Sm₂ThS₅ [Pnma, #62]
functional: HSE06
remark: 4f levels left out
calculated smallest direct gap: 2.30 eV
calculated band gap with SOC: 2.21 eV
calculated minimum direct band gap with spin-orbit coupling: 2.21 eV

Ra₂La₂MgTi₃O₁₂ [R3̄m, #166]
functional: HSE06
calculated smallest direct gap: 3.92 eV
calculated band gap with SOC: 3.76 eV
calculated minimum direct band gap with spin-orbit coupling: 3.76 eV

Ag₂MgCr₂O₈ [Amm2, #38]
functional: HSE06
calculated smallest direct gap: 2.49 eV
calculated band gap with SOC: 2.42 eV

MgSnTeO6 [P321]
functional: HSE06
calculated smallest direct gap: 4.17 eV
calculated band gap with SOC: 4.07 eV
calculated minimum direct band gap with spin-orbit coupling: 4.17 eV

Cr2UO6 [P-31m]
functional: HSE06
calculated smallest direct gap: 2.82 eV
calculated band gap with SOC: 2.62 eV

MgRu₂O₈ [P1, #1]
functional: HSE06
calculated smallest direct gap: 0.63 eV

K4ZnP2 [R-3m]
functional: HSE06
calculated smallest direct gap: 1.76 eV
calculated band gap with SOC: 1.69 eV

LaVO₂(IO₃)₄·H₂O [P2₁, #4]
functional: HSE06
calculated smallest direct gap: 4.33 eV
calculated band gap with SOC: 4.29 eV
calculated minimum direct band gap with spin-orbit coupling: 4.32 eV

C₁₆H₁₃N₃O₅S [P1̄, #2]
functional: HSE06
calculated smallest direct gap: 3.20 eV
calculated band gap with SOC: 3.20 eV

Ca₂Ag₂US₆ [C2/m, #12]
functional: HSE06
calculated smallest direct gap: 1.60 eV
calculated band gap with SOC: 1.46 eV
calculated minimum direct band gap with spin-orbit coupling: 1.47 eV

Cs₃Fe₂S₄ [Pnma, #62]
functional: r²SCAN+rVV10
calculated smallest direct gap: 1.50 eV

RbAgSe [P6₃/mmc, #194]
functional: HSE06
calculated smallest direct gap: 1.13 eV
calculated band gap with SOC: 1.10 eV

RbSnF₃ [Pmmn, #59]
functional: HSE06
calculated smallest direct gap: 4.72 eV
calculated band gap with SOC: 4.53 eV
calculated minimum direct band gap with spin-orbit coupling: 4.71 eV

vacancy-ordered double perovskite Rb2PdCl6 [Fm-3m]
functional: HSE06
calculated smallest direct gap: 2.29 eV
calculated band gap with SOC: 2.25 eV

PaIrSn [F4̄3m, #216]
functional: HSE06
calculated smallest direct gap: 1.07 eV
calculated band gap with SOC: 0.66 eV
calculated minimum direct band gap with spin-orbit coupling: 0.95 eV

Rb₃TeF₈ [I4̄2m, #121]
functional: HSE06
calculated smallest direct gap: 1.50 eV
calculated band gap with SOC: 1.40 eV